With PBEsol on r2SCAN geometries, we obtain for the Cd_Os defect in cubic OsAl [No. 221] (rich limits from the elemental reference phases or the onset of spontaneous vacancy formation, neglecting secondary compound phases) (remark: not checked against measurements) a solution energy of Cd under Os-rich conditions, relative to bulk Cd of 0.97 eV and a solution energy of Cd under Al-rich conditions, relative to bulk Cd of 0.26 eV.
Calculations on the reaction Rh(MeCp)(chd)* → Rh(MeCp)* + chd* on Rh(211) precovered with 7.9 O per nm² (1.78 nm² cell, chd: 1,3-cyclohexadiene) with rev-vdW-DF2 (remark: this method missed its lab check on clean surfaces' barriers; the layer rearranges into a higher form than its reference, and a lower one may exist; an adsorbate's ring lies on the surface, and has nearly left its metal; the barrier may be too high, as the path starts above the reactants' lowest state; the surface itself rearranges) yield an activation energy from the adsorbed reactant of 0.98 eV.